Simulation summary

r2SCAN gives Rh5RuTa4 [P-1] a Ta 5d electron count per atom (filled states) of 3.8, a mean energy of the filled tantalum 5d states measured from the Fermi level of -3.22 eV, a Ru 4d electron count per atom (filled states) of 7.3, a mean energy of the filled ruthenium 4d states measured from the Fermi level of -2.97 eV, a Rh 4d electron count per atom (filled states) of 8.2 and a mean energy of the filled rhodium 4d states measured from the Fermi level of -3.29 eV. r²SCAN+rVV10 gives BrCdCl4Ga [C2/m] a Cd 4d electron count per atom (filled states) of 10, a band center ε_4d − E_VBM of occupied Cd states of -7.36 eV, a Ga 4s electron count per atom (filled states) of 0.9, a band center ε_4s − E_VBM of occupied Ga states of -8.12 eV, a Ga 4p electron count per atom (filled states) of 1.5 and a Br 4p electron count per atom (filled states) of 5.5. r2SCAN gives BaLaMnS4 [Cmcm] a Ba 5p electron count per atom (filled states) of 6.0, a mean energy of the filled barium 5p states measured from the Fermi level of -12.48 eV, a La 5d electron count per atom (filled states) of 1.6, a La 4f electron count per atom (filled states) of 0.2, a mean energy of the filled lanthanum 4f states measured from the Fermi level of -1.99 eV and a Mn 3d electron count per atom (filled states) of 5.3. r2SCAN predicts that Mg2Pd8Se [Immm] has a Pd 4d electron count per atom (filled states) of 9.4, a mean energy of the filled palladium 4d states measured from the Fermi level of -2.63 eV, a Se 4p electron count per atom (filled states) of 4.2 and a mean energy of the filled selenium 4p states measured from the Fermi level of -5.69 eV.